Formula & Symmetry & Theory & Mean atomic volume [Å³/atom] \\
\hline
Pt7Ag & Fm-3m & DFT-PBEsol & 15.1 \\
Ba1 Cu1 La1 O4 & I4mm & MS1 & 14.1 \\